DFT results

* FeCoGa (space group I4mm): hybrid DFT (HSE06) calculated band gap 0.00 eV
* hexagonal Nb2PbC (space group #194): PET-OMAD-S (machine-learned potential) formation energy -0.37 eV/atom